| crystal | space group | method | result |
|---|---|---|---|
| Cd6SSeTe4 | Cm | Stillinger-Weber (force field) | modulus of rigidity (Hill average) 10.48 GPa; E_Hill 27.94 GPa; Poisson's ratio (Voigt–Reuss–Hill average) 0.333; isotropic aggregate VP 2.866 km/s; vt (polycrystal) 1.433 km/s; Debye temperature from elastic wave velocities 146.1 K |
| Hg4CdSe5 | #82 | PET-OMAD-S (machine-learned potential) | modulus of rigidity (Hill average) 13.97 GPa; E_Hill 38.33 GPa; single-crystal elastic constant C11 64.84 GPa; single-crystal elastic constant C12 39.97 GPa; single-crystal elastic constant C13 45.10 GPa; single-crystal elastic constant C33 59.51 GPa |
| Pt3CuNi4 | Pmm2 | EAM (force field) | modulus of rigidity (Hill average) 56.63 GPa; E_Hill 154.9 GPa; Poisson's ratio (Voigt–Reuss–Hill average) 0.368; isotropic aggregate VP 4.237 km/s; vt (polycrystal) 1.938 km/s; Debye temperature from elastic wave velocities 282.8 K |
| SnTeS4 | #10 | r²SCAN+D3(BJ) | modulus of rigidity (Hill average) 19.51 GPa; E_Hill 48.85 GPa; Poisson's ratio (Voigt–Reuss–Hill average) 0.252 |
| KUF6 | R-3 | HISS | modulus of rigidity (Hill average) 5.03 GPa; E_Hill 12.98 GPa; single-crystal elastic constant C11 26.57 GPa; single-crystal elastic constant C12 13.61 GPa; single-crystal elastic constant C13 2.98 GPa; single-crystal elastic constant C33 12.27 GPa |
| Al5In3PAs7 | #160 | MACE-MPA-0 (machine-learned potential) | modulus of rigidity (Hill average) 28.29 GPa; E_Hill 74.68 GPa; single-crystal elastic constant C11 116.1 GPa; single-crystal elastic constant C12 50.03 GPa; single-crystal elastic constant C13 40.91 GPa; single-crystal elastic constant C33 126.5 GPa |
| ZrCdN2 | #141 | WC | modulus of rigidity (Hill average) 88.19 GPa; E_Hill 229.0 GPa; single-crystal elastic constant C11 339.1 GPa; single-crystal elastic constant C12 169.2 GPa; single-crystal elastic constant C13 132.8 GPa |
| Sc2BiSbTe6 | Cm | PET-OMat-S+D3(BJ) (machine-learned potential) | modulus of rigidity (Hill average) 24.31 GPa; E_Hill 60.87 GPa; Poisson's ratio (Voigt–Reuss–Hill average) 0.252 |